| Crystal | Symmetry | Case | Theory | Result |
|---|---|---|---|---|
| GaAlN2 | P3m1 | interstitial Al | HSE06 | (3+/1+) level relative to the valence band maximum 2.52 eV; (3+/1+) level's depth below the conduction band minimum 1.69 eV |
| U2Ir2Sn | P4/mbm, tetragonal | 193Ir Mössbauer spectrum | r2SCAN | quadrupolar splitting for Ir 4.99 mm/s; EFG tensor eigenvalue V_zz for Ir 30.5 ×10²¹ V/m²; EFG asymmetry (Ir) 0.61 |